Simulation summary

SrPb3TiVO8 (space group Amm2) by hybrid DFT (HSE06) -> maximum spin magnetic moment on a single atom 0.970 μ_B
Ti3CrC4 (space group R-3m), neutral Va_C (next to 6 Ti), 32-atom cell by DFT (r2SCAN) -> average nearest-neighbor outward relaxation at the defect site 0.083 Å, greatest distance moved by any host atom 0.094 Å
Mg2SiGeO6 (space group C2/m) by rigid-ion Morse (force field) -> bulk elastic modulus 203 GPa
ordered HgS0.5Se0.5 (space group P3m1), neutral S_Se, 36-atom cell, from the pure elements by optB88-vdW (remark: doubtful: it includes the strain energy of another functional's geometry) -> formation enthalpy -0.32 eV
Sc2TaNbGe2 (space group P-4m2) by MACE-MPA-0 (machine-learned potential) (remark: doubtful: the cell is unstable against strain in DFT) -> Voigt–Reuss–Hill shear modulus 32.22 GPa, isotropic Young's modulus in the Voigt–Reuss–Hill (VRH) scheme 88.54 GPa, elastic tensor component C11 158.9 GPa, elastic tensor component C12 157.8 GPa, elastic tensor component C13 57.08 GPa, elastic tensor component C33 199.1 GPa
HfSi2C3 (space group P3m1), Ta substituting for Si (site 3 of 4), 1 in 16 by DFT (PBEsol) -> ΔE_sub 1.55 eV
FeCoTe4 (space group P2/m), free-standing 2D crystal, 1 layer by hybrid DFT (HSE06) -> E_vac − E_F 5.21 eV
NiCu5 (space group P-3m1), (11-20) surface, 5.0 Å film by hybrid DFT (HSE06) (remark: doubtful) -> E_vac − E_F 4.24 eV
Sr3Pt4Zn4 (space group C2/m), In substituting for Zn (4-fold site), 1 in 12 by hybrid DFT (HSE06) -> density of electronic states g(E) within roughly 0.4 eV on either side of the Fermi level 0.301 states/eV per atom
Hf2ZrS2Se4 (space group C2/m), free-standing 2D crystal, 2 layers by vdW-DF3-opt2 -> electron affinity (EA) 5.35 eV
MnB2SnO6 (space group R-3) by r²SCAN+rVV10 -> theoretical largest spacing between adjacent energy levels near the Fermi level 2.234 eV, theoretical energy of the lowest unoccupied state relative to the highest occupied state 2.234 eV
HgZnSTe (space group P-4m2) by r²SCAN+D4 (remark: doubtful: it includes the strain energy of another functional's geometry) -> heat of formation -0.43 eV/atom